First-principles data

Q: What does PBEsol give for wurtzite GaN with Sr on 12.5% of the cation sites and Zr on 12.5% of the cation sites (stress-free, one quasi-random Ga36Sr6Zr6N48 cell) (remark: not checked against measurements)?
A: The longitudinal acoustic velocity along c (open circuit) is 6.56 km/s.

Task: estimate the HSE06 result for As at the O position in monoclinic ZrO2 in P2_1/c, No. 14 (net charge +2, electron spin 1/2, host O site with 3 bonds to Zr averaging 2.09 Å, symmetry close to C1) (remark: this charge is never the stable one).
Answer: summed spin population Σρ(As) 0.52 electrons, summed spin population Σρ(O) 0.32 electrons and summed spin population Σρ(Zr) 0.17 electrons

Task: estimate the ωB97M-V/C-PCM//B3LYP-D4 result for the aqueous cleavage of the Si-Si bond of Si(OSiH3)2(SiH3)-SiH3 (a cluster model of silicon under its native oxide) by water (pure water, 3 explicit water molecules added, associative alternative to the lowest pathway identified) (remark: this method missed its lab check).
Answer: Gibbs free energy barrier at 25 °C (largest rise from the reactants or any preceding minimum) 107.6 kJ mol⁻¹

Task: estimate the HSE06 result for Y at the Ga position in GaSb.
Answer: only stable charge state q 0.00 e

Q: What does DD-RSH-CAM give for As on O's site in wurtzite BeO in P63mc (remark: an unsure finite-size correction; the host's gap may be too wide; this method missed its lab check)?
A: The charge-state transition level (5+/2+) referenced to the VBM is 3.68 eV and the charge-state transition level (5+/2+) under the CBM is 7.99 eV.

Q: What does ωB97M-V/SMD//B3LYP-D4 with no outer waters give for the complexation reaction [GeF2(OH)2(H2O)2] + HF ⇌ [GeF3(OH)(H2O)2] + H2O in aqueous medium (remark: not checked against measurements, and ωB97M-V/SMD's mean absolute error on binding constants is 8.1 log units)?
A: The common logarithm of the reaction equilibrium constant at 25 °C is 6.3 and the standard reaction free energy ΔG° at 25 °C is -36.1 kJ mol⁻¹.

Q: What does RPBE on rescaled r2SCAN geometries give for a free-standing 1.43 nm thick (111) film of Au in Fm-3m (6 atomic layers, 300 K, current along [1-21]) (remark: not checked against measurements)?
A: The width-normalized ballistic conductance at ΔEF = -0.2 eV is 14.9 G₀/nm, the width-normalized ballistic conductance at ΔEF = -0.1 eV is 15.2 G₀/nm, the width-normalized ballistic conductance at ΔEF = +0.1 eV is 15.4 G₀/nm and the width-normalized ballistic conductance at ΔEF = +0.2 eV is 15.6 G₀/nm.

Q: What does RPBE//r2SCAN+rVV10 give for the reaction RuO4 → RuO3* + O* (dissociative adsorption) on uncovered Mo(110) surface (periodic surface cell, 1.12 nm²) (remark: not checked against measurements; other bonds change too)?
A: The energy of the product relative to the separated reactants is -7.49 eV.

Q: What does transition-state theory on r2SCAN+rVV10 give for the reaction Hf(NMe2)4 → C8H23HfN4* + H* (by C-H scission; Hf(NMe2)4 = tetrakis(dimethylamido)hafnium) at a full inhibitor layer of methanesulfonic acid (bound by MeSO3H → CH3SO3* + ½ H2; 5.4 per nm²) on clean (111) surface of copper (surface cell area 1.48 nm², p = 10 Pa) (remark: not checked against measurements; an inhibitor lifts off the surface, over an unknown barrier; an unconfirmed saddle; includes a rearrangement of the surface; the inhibitors move aside, over an unknown barrier; the reference layer relaxed to a lower form; with estimated vibrations)?
A: The Arrhenius activation energy for reaction from the adsorbed state (250 °C) is 1.08 eV, the lg(A/s⁻¹) for the forward reaction of the adsorbed reactant, T = 250 °C is 9.9, the log10(k/s⁻¹) from the adsorbed state at 250 °C is -0.5, the log10(k_rev/s⁻¹) at 250 °C is -4.4 and the log10 of the reactive sticking coefficient at 250 °C is -14.6.

Q: What does PBE0-D3(BJ) on r2SCAN+rVV10 geometries give for one Ar atom in a-SiC:H with 42 at.% H (modeled as Si40C44H60) (lowest-energy site in one cell, centered 2.3 Å from the nearest atom of the pristine glass, shortest contact Ar–H 2.39 Å) (remark: not checked against measurements; the glass is a bond-switching model)?
A: The binding energy of the dissolved species in the host (free gas as zero, negative if bound) is 0.06 eV.

Task: estimate the optB88-vdW//r2SCAN+rVV10 result for the reaction Ru(tmm)(CO)3 → C7H5O3Ru* + H* (by C-H scission; Ru(tmm)(CO)3 = tricarbonyl(trimethylenemethane)ruthenium) at a full inhibitor layer of benzaldehyde (bound by benzaldehyde → C7H5O* + ½ H2; 2.5 per nm²) on clean (0001) surface of ruthenium (simulation cell cross-section 1.57 nm²) (remark: not checked against measurements; the inhibitors move aside, over an unknown barrier).
Answer: ETS − E(separated reactants) 1.52 eV, activation barrier relative to the adsorbed state 2.38 eV, inhibitor-induced shift in transition-state energy (inhibited minus uninhibited surface, each at its best site) 4.25 eV and reaction energy with the products still adsorbed, referenced to the separated reactants 0.92 eV

Q: What does PBEsol on r2SCAN+rVV10 geometries give for the Ruddlesden-Popper phase Sr5Ti4O13 ((001) film at +2% biaxial strain, space group Cmc21, the ideal Ruddlesden-Popper cell's axes a ≤ b) (remark: not checked against measurements)?
A: The average Born effective charge of O along the a axis is -2.92 e, the mean O BEC along b is -2.92 e and the site-averaged BEC of O along c is -2.98 e.

Q: What does PBEsol ΔSCF on r2SCAN+rVV10 geometries give for a Cl atom (in C2H6ClSi; bonded to Si, and to Ir of the surface) of reacted SiMe2Cl2 (split into C2H6ClSi (on Ir) and Cl (on Ir)) on bare Ir(111) (coverage 0.98 per nm²) (remark: its lab check passed, but had no case like this; other products may be lower)?
A: The binding energy Eb of the chlorine 2p3/2 level with respect to the Fermi energy after calibration to one experimental line is 198.79 eV.

Task: estimate the harmonic transition-state theory on RPBE//rev-vdW-DF2 result for the cyclo[CH(SiCl2)CHCHCHCH](ad) → C5H5(ad) + SiCl2(ad) step on the Si termination of hexagonal MoSi2(10-11).
Answer: log10(kf/s⁻¹) at 200 °C 3.8, log10(kf/s⁻¹) at 300 °C 5.5, log10(kf/s⁻¹) at 400 °C 6.8 and common logarithm of the rate constant of the back reaction in s⁻¹ per site, at 300 °C and unit coverages 5.6

Q: What does PBE0-D3(BJ)/SMD//B3LYP-D4 give for Si-O bond breaking by aqueous N(CH3)4⁺ OH⁻ etchant in the Si(CH3)(OH)2-OSiH3 cluster model of low-k carbon-doped oxide (3 more waters included explicitly, 1 mol dm⁻³ etchant with its components already associated, proceeds associatively) (remark: this method missed its lab check; the change with temperature is unreliable)?
A: The log10 of the Eyring rate constant per bond (s⁻¹) at 80 °C and 1 M preassociated etchant is 2.8.

Q: What does HSE06 give for self-trapped holes (a peroxide at charge +2) in amorphous In2O3 (on atoms within a few Å of an O site at the top of the valence band, originally bonded to In at 2.06 Å, In at 2.10 Å, In at 2.12 Å) (remark: a learned potential made the glass; not checked against measurements, and a related check on crystals missed; one site in one model; includes a lasting rearrangement of the glass)?
A: The charge-state transition level (2+/0) under the CBM is 1.02 eV and the charge-state transition level (2+/0) referenced to the VBM is 0.86 eV.

Task: estimate the scalar-relativistic r2SCAN result for an isolated Na⁰–Sc⁰ atom pair (lowest unrestricted SCF solution located).
Answer: Nα − Nβ at R = 1.3 Å 2, Nα − Nβ at R = 1.4 Å 2, Nα − Nβ at R = 1.5 Å 2, Nα − Nβ at R = 1.6 Å 2, Nα − Nβ at R = 1.8 Å 2 and Nα − Nβ at R = 2 Å 2

Q: What does ωB97M-V//ωB97X-D3(BJ) give for gaseous W(CO)4(NH3)⁺ (cation of: amminetetracarbonyltungsten)?
A: The multiplicity of the electronic ground state is 2.

Task: estimate the HSE06 on r2SCAN geometries result for an O atom (bonded to 1 In and 2 Ga; to 2 In and 1 Ga without the defect; 3.04 Å from the defect) at an O vacancy (charge +2; the missing O was bonded to 1 In and 2 Ga; nearest metals Ga at 1.9 Å, In at 2.5 Å, Ga at 2.7 Å, In at 3.4 Å and Ga at 3.5 Å) in amorphous InGaO_x (In/Ga = 1/1) (remark: such values missed their lab check; a learned potential made the glass; includes a lasting rearrangement of the glass; the sign means little, as η is near 1).
Answer: oxygen-17 quadrupolar coupling C_Q 3.73 MHz

Q: What does HSE06-D3//r2SCAN+rVV10 give for In(EtCp) adsorbed on hydroxylated α-Al2O3(0001), with 15.3 bridging OH per nm² (not dissociated, surface concentration 0.73E14 cm-2) (remark: not checked against measurements)?
A: The E_ads (negative for stable adsorption) is -0.84 eV.

Task: estimate the RPBE//r2SCAN+rVV10 result for the reaction Cl* + H* → HCl(g) (recombinative desorption; both atoms leave one Ge atom) with both atoms from the first of two neighbouring top atoms that aren't dimerised (GeH-Cl and GeH-H) on otherwise H-covered Ge(001)-(2×1) with an in-plane strain of −3.0% (periodic surface cell, 2.41 nm²) (remark: r2SCAN+rVV10 missed its lab check on barriers).
Answer: activation energy 1.55 eV and activation energy of the reverse reaction starting from the adsorbed products 0.77 eV

Q: What does optB88-vdW//rev-vdW-DF2 give for Al(CH3CH(CH2)CH3)(CH3CH(CH3)O) adsorbed on Al-terminated Al3Ti(110) (remark: the same calculation in rev-vdW-DF2 missed its lab check)?
A: The reaction energy to form it from solid aluminum and gaseous CH4, H2O and H2 is 1.68 eV.

Task: estimate the HSE06 on r2SCAN geometries result for a Ga atom (bonded to 4 O; 3.78 Å from the defect) at an O vacancy holding two H (charge 0; as two H on metals; the missing O was bonded to 2 In, 1 Ga and 1 Zn; nearest metals Zn at 1.9 Å, In at 2.2 Å, Ga at 2.3 Å, In at 2.6 Å and Zn at 3.1 Å) in amorphous In-Ga-Zn oxide (In:Ga:Zn = 2:1:2) (remark: such values missed their lab check; a learned potential made the glass; includes a lasting rearrangement of the glass; the sign means little, as η is near 1).
Answer: ⁷¹Ga quadrupolar coupling constant C_Q 9.8 MHz

Q: What does r2SCAN give for the asymmetric 48.2° grain boundary (5 -7 1)/(-1 -1 1) (Σ15) in L12 Al3Li?
A: The interface excess volume per area is 0.36 Å, the d_min(Li-Li) is 2.88 Å, the minimum Li-Al internuclear distance is 2.61 Å and the d_min(Al-Al) is 2.60 Å.

Q: What does r2SCAN give for the 14 O atoms (those within 4 Å of the defect) at an O vacancy (charge 0; the missing O was bonded to 3 In and 1 Zn; nearest metals In at 1.8 Å, Zn at 2.4 Å, In at 2.6 Å, In at 2.7 Å and In at 3.0 Å) in amorphous InZnO_x (In/Zn = 5/1) (remark: not checked against measurements; a learned potential made the glass; it may ionize in a larger cell)?
A: The mean initial-state ΔEB(O 1s) relative to the same atoms with no defect is 0.13 eV.

Task: estimate the ωB97X-D3(BJ) result for gaseous ScI2⁺ (singlet, cation of: scandium diiodide).
Answer: ω_1 (harmonic, 3 modes in ascending order) 51 1/cm, ω_2 (harmonic, 3 modes in ascending order) 306 1/cm and ω_3 (harmonic, 3 modes in ascending order) 394 1/cm

Q: What does HSE06 on r2SCAN geometries give for a Ga atom (bonded to 4 O at 1.77 to 2.00 Å) in amorphous Ga2O3 (defect-free, quenched sample 1) (remark: such values missed their lab check; a learned potential made the glass; the sign means little, as η is near 1)?
A: The ⁷¹Ga quadrupolar coupling constant C_Q is 31.3 MHz.

Task: estimate the r2SCAN result for Pt in an interstitial position in AlN.
Answer: Q_Bader(Pt), q = +4 0.64 e, Q_Bader(Pt), q = +3 0.36 e, Q_Bader(Pt), q = +1 -0.35 e, Q_Bader(Pt), q = 0 -0.75 e and Q_Bader(Pt), q = -2 -2.01 e

Q: What does rev-vdW-DF2//r2SCAN+rVV10 give for dichlorobis(cyclopentadienyl)hafnium adsorbed on TiN(111) terminated by a full O overlayer where the next N plane would sit, with one H per three O (simulation cell cross-section 0.93 nm²) (remark: not checked against measurements)?
A: The adsorption energy for molecular (undissociated) adsorption, negative if favorable is -0.94 eV.

Q: What does scalar-relativistic MP2 give for an isolated pair of neutral N and Rb atoms (lowest electronic state found, classical scattering by the repulsive part of the potential, by centre-of-mass energy) (remark: not checked against measurements)?
A: The MTCS at 100 eV is 2.58 Å², the MTCS at 300 eV is 1.52 Å², the MTCS at 1000 eV is 0.703 Å² and the MTCS at 3000 eV is 0.307 Å².

Q: What does HSE06 ΔSCF on r2SCAN+rVV10 geometries give for an O atom (bonded to C, and to Si of the surface) of intact adsorbed HCOOH on dehydrated amorphous SiO2 with strained, exposed Si sites and 1.4 free OH/nm² (coverage 0.69 × 10¹⁴ cm⁻²) (remark: not checked against measurements; one small patch, and a learned potential made the glass; the surface is metastable, as it has a lower form; at best metastable, as a reacted form is lower; less sure, as electrons probably drifted into a level that the hole pulls down)?
A: The O 1s core-level shift with respect to C-bound O in gaseous HCOOH is 2.15 eV.

Q: What does r2SCAN+rVV10 give for rock salt GaN with compensating vacancies on 4.17% of the cation sites and compensating vacancies on 4.17% of the N sites (σ = 0, Ga46N46 supercell) (remark: this method missed its lab check)?
A: The energy relative to the wurtzite phase is 704.6 meV per formula unit.